Formula	Space group	Theory	Result
CoCrTe₂	P2₁/c	r²SCAN+rVV10	number of electrons in occupied 3d states per Co atom 7.8; band center ε_3d − EF of occupied Co states -2.64 eV; number of electrons in occupied 3d states per Cr atom 5.0; band center ε_3d − EF of occupied Cr states -2.08 eV; number of electrons in occupied 5s states per Te atom 1.8; band center ε_5s − EF of occupied Te states -11.57 eV
Pu₂Rh₃Si	R3̄m	r²SCAN	number of electrons in occupied 3p states per Si atom 2.6; band center ε_3p − EF of occupied Si states -3.86 eV
Li₂CaPaSe₄	I4̄m2	r²SCAN	number of electrons in occupied 6d states per Pa atom 2.5; number of electrons in occupied 5f states per Pa atom 1.9; VBM-referenced center of mass of the occupied Pa 5f partial DOS -1.02 eV; number of electrons in occupied 4p states per Se atom 4.9; VBM-referenced center of mass of the occupied Se 4p partial DOS -2.95 eV
SrMg₃Au₃	P6₃/m	r²SCAN	number of electrons in occupied 5d states per Au atom 9.8; band center ε_5d − EF of occupied Au states -4.87 eV
TaNbAl6	P4/mmm	r²SCAN	number of electrons in occupied 5d states per Ta atom 4.5; band center ε_5d − EF of occupied Ta states -2.36 eV; number of electrons in occupied 4d states per Nb atom 4.8; band center ε_4d − EF of occupied Nb states -2.27 eV; number of electrons in occupied 3p states per Al atom 2.1; band center ε_3p − EF of occupied Al states -4.02 eV
Tl₂SbCl₃F₂	P1̄	r²SCAN+rVV10	number of electrons in occupied 6s states per Tl atom 2.0; VBM-referenced center of mass of the occupied Tl 6s partial DOS -3.34 eV; number of electrons in occupied 6p states per Tl atom 0.5; VBM-referenced center of mass of the occupied Tl 6p partial DOS -3.13 eV; number of electrons in occupied 5s states per Sb atom 1.7; VBM-referenced center of mass of the occupied Sb 5s partial DOS -6.84 eV
AgInTeSe	I212121	r²SCAN+rVV10	number of electrons in occupied 4d states per Ag atom 9.9; VBM-referenced center of mass of the occupied Ag 4d partial DOS -3.54 eV; number of electrons in occupied 5s states per In atom 1.1; VBM-referenced center of mass of the occupied In 5s partial DOS -6.18 eV; number of electrons in occupied 5p states per In atom 1.6; number of electrons in occupied 5s states per Te atom 1.7
Tb2Ni2Sn	P4/mbm	r²SCAN	number of electrons in occupied 5p states per Sn atom 2.9; band center ε_5p − EF of occupied Sn states -2.75 eV
Zn(N3)2	C2	r²SCAN	number of electrons in occupied 3d states per Zn atom 9.9; VBM-referenced center of mass of the occupied Zn 3d partial DOS -5.15 eV; number of electrons in occupied 2p states per N atom 3.3; VBM-referenced center of mass of the occupied N 2p partial DOS -4.61 eV
K3PuV2O8	C2/m	r²SCAN+U	number of electrons in occupied 3d states per V atom 2.9; VBM-referenced center of mass of the occupied V 3d partial DOS -5.22 eV; number of electrons in occupied 2p states per O atom 4.8; VBM-referenced center of mass of the occupied O 2p partial DOS -4.18 eV
Rh(SO₄)F	P1̄	r²SCAN	number of electrons in occupied 2p states per F atom 5.5; VBM-referenced center of mass of the occupied F 2p partial DOS -4.87 eV
TiNbInC	P6̄m2	r²SCAN	number of electrons in occupied 5p states per In atom 2.2; band center ε_5p − EF of occupied In states -3.13 eV; number of electrons in occupied 2p states per C atom 3.2; band center ε_2p − EF of occupied C states -4.08 eV
K₂ReCl₄F₂	I4/mmm	r²SCAN+rVV10	number of electrons in occupied 3p states per K atom 6.0; VBM-referenced center of mass of the occupied K 3p partial DOS -13.04 eV; number of electrons in occupied 5d states per Re atom 4.7; VBM-referenced center of mass of the occupied Re 5d partial DOS -3.42 eV; number of electrons in occupied 3p states per Cl atom 5.5; VBM-referenced center of mass of the occupied Cl 3p partial DOS -3.39 eV
Na₆SrBr₈	Fm3̄m	r²SCAN+rVV10	number of electrons in occupied 4p states per Br atom 5.7; VBM-referenced center of mass of the occupied Br 4p partial DOS -0.88 eV
La₂Cu₅Ga	Cmcm	r²SCAN	number of electrons in occupied 5d states per La atom 2.4; band center ε_5d − EF of occupied La states -2.39 eV; number of electrons in occupied 4f states per La atom 0.2; band center ε_4f − EF of occupied La states -1.81 eV; number of electrons in occupied 3d states per Cu atom 9.7; band center ε_3d − EF of occupied Cu states -3.05 eV
KTlSiTe₂S	C2/m	r²SCAN+rVV10	number of electrons in occupied 3p states per K atom 6.0; VBM-referenced center of mass of the occupied K 3p partial DOS -13.97 eV; number of electrons in occupied 6s states per Tl atom 1.9; VBM-referenced center of mass of the occupied Tl 6s partial DOS -4.61 eV; number of electrons in occupied 6p states per Tl atom 1.1; number of electrons in occupied 3p states per Si atom 2.3
BaPdGe₃	Cmcm	r²SCAN	number of electrons in occupied 5p states per Ba atom 5.9; band center ε_5p − EF of occupied Ba states -13.56 eV; number of electrons in occupied 4d states per Pd atom 9.3; band center ε_4d − EF of occupied Pd states -3.58 eV; number of electrons in occupied 4s states per Ge atom 1.6; band center ε_4s − EF of occupied Ge states -8.32 eV
Ca2In	Pnma	r²SCAN	number of electrons in occupied 5s states per In atom 1.6; band center ε_5s − EF of occupied In states -5.15 eV; number of electrons in occupied 5p states per In atom 3.5; band center ε_5p − EF of occupied In states -1.01 eV
Fr₂Pd₃Te₄	Fmmm	r²SCAN+rVV10	number of electrons in occupied 4d states per Pd atom 9.3; VBM-referenced center of mass of the occupied Pd 4d partial DOS -2.66 eV; number of electrons in occupied 5s states per Te atom 1.8; VBM-referenced center of mass of the occupied Te 5s partial DOS -11.24 eV; number of electrons in occupied 5p states per Te atom 4.5; VBM-referenced center of mass of the occupied Te 5p partial DOS -2.61 eV
LiAg₅Br₈	I4̄	r²SCAN+rVV10	number of electrons in occupied 4d states per Ag atom 9.8; band center ε_4d − EF of occupied Ag states -2.95 eV; number of electrons in occupied 4p states per Br atom 5.5; band center ε_4p − EF of occupied Br states -2.57 eV
La4SbAs2S	Imma	r²SCAN+rVV10	number of electrons in occupied 5d states per La atom 2.0; number of electrons in occupied 4f states per La atom 0.2; band center ε_4f − EF of occupied La states -2.09 eV; number of electrons in occupied 5s states per Sb atom 1.4; band center ε_5s − EF of occupied Sb states -9.03 eV; number of electrons in occupied 5p states per Sb atom 3.7
LiMgPtAl	F-43m	r²SCAN	number of electrons in occupied 5d states per Pt atom 9.3; band center ε_5d − EF of occupied Pt states -3.78 eV; number of electrons in occupied 3p states per Al atom 2.9; band center ε_3p − EF of occupied Al states -3.03 eV
LuOsB₂	Pnma	r²SCAN	number of electrons in occupied 2p states per B atom 2.5; band center ε_2p − EF of occupied B states -4.62 eV
ZrGa2Al3	C2/c	r²SCAN	number of electrons in occupied 4d states per Zr atom 3.4; band center ε_4d − EF of occupied Zr states -2.35 eV; number of electrons in occupied 4s states per Ga atom 1.0; band center ε_4s − EF of occupied Ga states -6.72 eV; number of electrons in occupied 4p states per Ga atom 2.2; band center ε_4p − EF of occupied Ga states -3.89 eV
CsZnPO4	Pna21	r²SCAN	number of electrons in occupied 2p states per O atom 5.2; VBM-referenced center of mass of the occupied O 2p partial DOS -2.55 eV
Ba₆RhPtAu₂	R3	r²SCAN	number of electrons in occupied 5p states per Ba atom 6.0; band center ε_5p − EF of occupied Ba states -14.05 eV; number of electrons in occupied 4d states per Rh atom 9.1; band center ε_4d − EF of occupied Rh states -1.56 eV; number of electrons in occupied 5d states per Pt atom 9.5; band center ε_5d − EF of occupied Pt states -2.71 eV
VCrRuSi	F4̄3m	r²SCAN	number of electrons in occupied 3p states per Si atom 2.9; band center ε_3p − EF of occupied Si states -4.71 eV
La₂Au₃Ga	Pmm2	r²SCAN	number of electrons in occupied 4s states per Ga atom 1.3; band center ε_4s − EF of occupied Ga states -6.40 eV; number of electrons in occupied 4p states per Ga atom 2.3; band center ε_4p − EF of occupied Ga states -2.28 eV
Mg₂NbMoO₆	R3	r²SCAN+U	number of electrons in occupied 4d states per Nb atom 2.5; VBM-referenced center of mass of the occupied Nb 4d partial DOS -5.17 eV; number of electrons in occupied 4d states per Mo atom 4.1; VBM-referenced center of mass of the occupied Mo 4d partial DOS -2.58 eV; number of electrons in occupied 2p states per O atom 5.1; VBM-referenced center of mass of the occupied O 2p partial DOS -3.64 eV
V₇Zn	R3̄m	r²SCAN	number of electrons in occupied 3d states per V atom 4.0; band center ε_3d − EF of occupied V states -1.49 eV; number of electrons in occupied 3d states per Zn atom 9.9; band center ε_3d − EF of occupied Zn states -7.34 eV
HfPd₈Al₂	Immm	r²SCAN	number of electrons in occupied 5d states per Hf atom 2.7; band center ε_5d − EF of occupied Hf states -3.25 eV; number of electrons in occupied 4d states per Pd atom 9.3; band center ε_4d − EF of occupied Pd states -3.11 eV; number of electrons in occupied 3p states per Al atom 2.0; band center ε_3p − EF of occupied Al states -3.61 eV
Y₂MgPd₂	P4/mbm	r²SCAN	number of electrons in occupied 4d states per Y atom 2.1; band center ε_4d − EF of occupied Y states -2.25 eV; number of electrons in occupied 4d states per Pd atom 9.4; band center ε_4d − EF of occupied Pd states -3.49 eV